* CoMnLi2As2 (P-4m2), (0 0 1) surface, t_film = 12.4 Å: DFT (PBE) (remark: doubtful) work function Φ 2.93 eV
* Ni3CoSi8 (Pm-3m), neutral missing Si atom, calculated in a cell of 24 atoms: SCAN mean density of states in a window of roughly ±0.4 eV centred on E_F 0.255 states/eV per atom